First-principles data

gaseous TeH(OEt), name: ethoxohydridotellurium by G0W0@ωB97X-D3(BJ)//ωB97X-D3(BJ) (remark: not checked against measurements) => binding energy of occupied level 8, counted from the highest, with levels of like energy grouped 15.8 eV, binding energy of occupied level 9, counted from the highest, with levels of like energy grouped 16.3 eV, binding energy of occupied level 10, counted from the highest, with levels of like energy grouped 20.0 eV, binding energy of occupied level 11, counted from the highest, with levels of like energy grouped 20.5 eV, binding energy of occupied level 12, counted from the highest, with levels of like energy grouped 24.2 eV, binding energy of occupied level 13, counted from the highest, with levels of like energy grouped 30.7 eV
gaseous InCl(OH2), name: aquachloroindium by G0W0@ωB97X-D3(BJ)//ωB97X-D3(BJ) (remark: not checked against measurements) => binding energy of occupied level 8, counted from the highest, with levels of like energy grouped 24.3 eV, binding energy of occupied level 9, counted from the highest, with levels of like energy grouped 24.6 eV, binding energy of occupied level 10, counted from the highest, with levels of like energy grouped 32.9 eV
gaseous Ga(NEt2), name: (diethylamido)gallium by G0W0@ωB97X-D3(BJ)//ωB97X-D3(BJ) (remark: not checked against measurements) => binding energy of occupied level 8, counted from the highest, with levels of like energy grouped 15.3 eV, binding energy of occupied level 9, counted from the highest, with levels of like energy grouped 15.9 eV, binding energy of occupied level 10, counted from the highest, with levels of like energy grouped 16.0 eV, binding energy of occupied level 11, counted from the highest, with levels of like energy grouped 19.3 eV, binding energy of occupied level 12, counted from the highest, with levels of like energy grouped 20.2 eV, binding energy of occupied level 13, counted from the highest, with levels of like energy grouped 22.8 eV
gaseous AsH2(SMe), name: (methanethiolato)arsine by G0W0@ωB97X-D3(BJ)//ωB97X-D3(BJ) (remark: not checked against measurements) => binding energy of occupied level 8, counted from the highest, with levels of like energy grouped 21.5 eV, binding energy of occupied level 9, counted from the highest, with levels of like energy grouped 24.4 eV
gaseous ZnMe2(NH3), name: amminedimethylzinc by G0W0@ωB97X-D3(BJ)//ωB97X-D3(BJ) (remark: not checked against measurements) => binding energy of occupied level 8, counted from the highest, with levels of like energy grouped 15.5 eV, binding energy of occupied level 9, counted from the highest, with levels of like energy grouped 17.7 eV, binding energy of occupied level 10, counted from the highest, with levels of like energy grouped 20.9 eV, binding energy of occupied level 11, counted from the highest, with levels of like energy grouped 21.1 eV, binding energy of occupied level 12, counted from the highest, with levels of like energy grouped 28.7 eV
gaseous InH3(PMe3), name: trihydrido(trimethylphosphine)indium by G0W0@ωB97X-D3(BJ)//ωB97X-D3(BJ) (remark: not checked against measurements) => binding energy of occupied level 8, counted from the highest, with levels of like energy grouped 16.1 eV, binding energy of occupied level 9, counted from the highest, with levels of like energy grouped 18.6 eV, binding energy of occupied level 10, counted from the highest, with levels of like energy grouped 22.9 eV, binding energy of occupied level 11, counted from the highest, with levels of like energy grouped 23.3 eV, binding energy of occupied level 12, counted from the highest, with levels of like energy grouped 25.1 eV
gaseous TeCl(SH), name: chloro(sulfanyl)tellurium by G0W0@ωB97X-D3(BJ)//ωB97X-D3(BJ) (remark: not checked against measurements) => binding energy of occupied level 8, counted from the highest, with levels of like energy grouped 19.3 eV, binding energy of occupied level 9, counted from the highest, with levels of like energy grouped 23.5 eV, binding energy of occupied level 10, counted from the highest, with levels of like energy grouped 25.3 eV
gaseous GaCl2(OH), name: dichloro(hydroxo)gallium by G0W0@ωB97X-D3(BJ)//ωB97X-D3(BJ) (remark: not checked against measurements) => binding energy of occupied level 8, counted from the highest, with levels of like energy grouped 17.7 eV, binding energy of occupied level 9, counted from the highest, with levels of like energy grouped 25.1 eV, binding energy of occupied level 10, counted from the highest, with levels of like energy grouped 25.5 eV, binding energy of occupied level 11, counted from the highest, with levels of like energy grouped 28.1 eV, binding energy of occupied level 12, counted from the highest, with levels of like energy grouped 28.1 eV, binding energy of occupied level 13, counted from the highest, with levels of like energy grouped 31.5 eV
gaseous i-C4H10, name: isobutane by G0W0@ωB97X-D3(BJ)//ωB97X-D3(BJ) (remark: not checked against measurements) => binding energy of occupied level 8, counted from the highest, with levels of like energy grouped 22.3 eV, binding energy of occupied level 9, counted from the highest, with levels of like energy grouped 25.5 eV